DFT results

r2SCAN+rVV10 gives La8InBi5 intermetallic [I-4] a bulk modulus of elasticity of 50.2 GPa.
DFT (r2SCAN) predicts that Ni13Pd2 intermetallic [P-1] has a stiffness matrix element C44 of 71.2 GPa, a stiffness matrix element C55 of 77.4 GPa, a stiffness matrix element C66 of 59.6 GPa, a stiffness matrix element C14 of 7.1 GPa, a stiffness matrix element C15 of 4.3 GPa and a stiffness matrix element C16 of 2.6 GPa.